Calculated properties

r2SCAN+rVV10 with HSE06 band edges predicts that Chevrel-phase Mo3Te4(10-11) on an orthorhombic ScAlN2(010) [wurtzite (10-10)] substrate (remark: this method failed a lab check: a barrier's change between two metals on one substrate) has a barrier height ΦBn of 2.80 eV and a barrier height ΦBp of 1.41 eV.
r2SCAN+rVV10 with HSE06 band edges predicts that hexagonal WC(11-20) on a trigonal Pd3P2S8(0001) substrate (remark: this method failed a lab check: a barrier's change between two metals on one substrate) has a barrier height ΦBn of 1.10 eV and a barrier height ΦBp of 1.42 eV.
r2SCAN+rVV10 with HSE06 band edges gives tetragonal TiAl(001) on a cubic InSb(110) substrate, lattice match 2 (remark: this method failed a lab check: a barrier's change between two metals on one substrate) a barrier height ΦBn of -0.178 eV and a barrier height ΦBp of 0.266 eV.
r2SCAN with HSE06 band edges predicts that the RuO2/SiGe(100) interface (remark: this method failed a lab check: a barrier's change between two nitrides or other such compounds on Si or Ge) has a barrier height ΦBn of 0.735 eV and a barrier height ΦBp of 0.300 eV.